Simulation summary

compound; space group; case; method; remark; energy of substitution [eV]
monoclinic tungsten diphosphide; -; Al substitutional on W, substituted fraction x = 1/12; PBEsol; -; 1.67
Cu2Ga2S3Te; C2; Hg substituting for Ga, 1 in 8; PBEsol; -; 1.36
D019 SnTi3; P6_3/mmc, hexagonal; Ir substitutional on Sn, substituted fraction x = 1/6; PET-MAD-S 1.6 (machine-learned potential); -; 0.19
hcp Al; P63/mmc; Cu substituting for Al, 1 in 36; PBEsol; -; -0.01
HfO4Zn2; Imma, orthorhombic; Sb substitutional on Zn (4-fold site), substituted fraction x = 1/8; HSE06; doubtful: it includes the strain energy of another functional's geometry; 3.76
Ba4P2Pd; I-42d, tetragonal; Cu substitutional on Pd, substituted fraction x = 1/4; OFR2; doubtful: it includes the strain energy of another functional's geometry; 1.27
PSe3Sn; P2_1/c, monoclinic; Si substitutional on Sn, substituted fraction x = 1/8; r2SCAN+rVV10; -; 1.44
LaPdZn11; P-1, triclinic; In substitutional on Zn (next to 1 Pd and 9 Zn), substituted fraction x = 1/22; PET-OMAD-S (machine-learned potential); -; 0.16
CaCuLaSe2Te; Cmcm, orthorhombic; Pb substitutional on Cu, substituted fraction x = 1/6; PBEsol; -; 2.24
NbRh; Pmma, orthorhombic; Au substitutional on Rh (site 1 of 2), substituted fraction x = 1/12; PET-MAD-S 1.6 (machine-learned potential); -; 0.68
ordered Ba1.5Ca0.5GeO4; P-3m1, trigonal; Se substitutional on O (2-fold site), substituted fraction x = 1/16; PBEsol+D3; doubtful: it includes the strain energy of another functional's geometry; 3.12
CuHfInNi; P-3m1, trigonal; Ta substitutional on Hf, substituted fraction x = 1/8; r2SCAN+SOC; doubtful: it includes the strain energy of another functional's geometry; 1.14
LaRh6Ge3As; P-6m2; Pb substituting for Ge, 1 in 9; r2SCAN+SOC; doubtful: it includes the strain energy of another functional's geometry; 1.75
Heusler NbCo2Al; Fm-3m; Ga substituting for Al, 1 in 8; r2SCAN+rVV10; -; 0.39
OsRuSiTi; F-43m, cubic; B substitutional on Si, substituted fraction x = 1/8; PBEsol; -; 2.83
AgInSn; F-43m, cubic; Cd substitutional on In, substituted fraction x = 1/8; HSE06; doubtful: it includes the strain energy of another functional's geometry; 0.06
AgBa3S6U; R-3c, rhombohedral; Zn substitutional on Ag, substituted fraction x = 1/4; r²SCAN; -; 0.43
rock-salt zinc monoxide; Fm-3m, cubic; Nb substitutional on Zn, substituted fraction x = 1/16; PBEsol; -; 1.03
YInSe3; R3m; As substituting for Se (next to 1 In), 1 in 21; LDA; doubtful: it includes the strain energy of another functional's geometry; 2.17
Ca3OSi; Imma, orthorhombic; S substitutional on O, substituted fraction x = 1/6; r2SCAN+D4; -; 3.38
lanthanum(III) tungstate (La2W3O12); C2/c, monoclinic; Ru substitutional on W (4-fold site), substituted fraction x = 1/6; PBEsol; -; 6.30
Cd3SeTe5Zn3; P1, triclinic; Ag substitutional on Cd (site 2 of 3), substituted fraction x = 1/6; PET-OMAD-S (machine-learned potential); -; 1.01
cubic CaSiO3 perovskite; Pm-3m; Ta substituting for Ca, 1 in 8; PBEsol; doubtful: the cell's symmetry or starting geometry may have kept it from a lower structure; 9.69
SrPdAgGe2; I-4m2; Sb substituting for Ge, 1 in 10; TM; doubtful: it includes the strain energy of another functional's geometry; -0.21